DFT results

formula	symmetry	case	theory	remark	surface energy [J/m²]
(1 0 0) SrScAs surface	I4/mmm, No. 139	8.7 Å thick layer	HSE06	doubtful: it includes the strain energy of another functional's geometry	0.79
(1 1 0) Ru2Co2NiSi10 surface	C2/m, No. 12	9.1 Å thick layer	HSE06	doubtful: it includes the strain energy of another functional's geometry	1.89
(0 1 0) TaW3 surface	Immm, No. 71	4.5 Å thick layer	HSE06	doubtful: it includes the strain energy of another functional's geometry	3.45
(1 1 0) Cd2SPo surface	I-42d, No. 122	4.4 Å thick layer	MS0	doubtful: it includes the strain energy of another functional's geometry	0.21
(10-10) CaZnIn surface	P-62m, No. 189	12.6 Å thick layer	vdW-DF2	doubtful: it includes the strain energy of another functional's geometry	0.51
(0 1 0) Ti2Ni2GeSi surface	Pmc21, No. 26	14.0 Å thick layer	LDA	doubtful: it includes the strain energy of another functional's geometry	2.80
zinc-blende BePo	F-43m	(110) surface, 12.3 Å film	r²SCAN	-	0.35
(0 1 0) Nb2W2Mo surface	Fmm2, No. 42	9.0 Å thick layer	r²SCAN	-	2.89
(1 0 1) Ta2Rh surface	I4/mcm, No. 140	11.9 Å thick layer	r²SCAN	-	2.65
Cs2TiBr5I	I4mm	(100) surface, 15.3 Å film	vdW-DF3-opt2	doubtful: it includes the strain energy of another functional's geometry	0.17
(10-10) Sr2Au3Ga6 surface	P-62m, No. 189	20.3 Å thick layer	r²SCAN	-	0.85
BaPdCuSb2	P4/nmm	(100) surface, 9.3 Å film	r2SCAN+SOC	-	0.68
(11-20) Pd2NiAu surface	R-3m, No. 166	5.5 Å thick layer	HSE12s	doubtful: it includes the strain energy of another functional's geometry	1.42
(11-20) MnFeNi2 surface	R3m, No. 160	6.1 Å thick layer	SevenNet-l3i5 (machine-learned potential)	-	2.27
(11-20) KRhSe2 surface	R3m, No. 160	5.7 Å thick layer	mBEEF	doubtful: it includes the strain energy of another functional's geometry	0.65
(0 0 1) BaLa2SnO6 surface	P21/c, No. 14	13.1 Å thick layer	SevenNet-0 (machine-learned potential)	-	1.00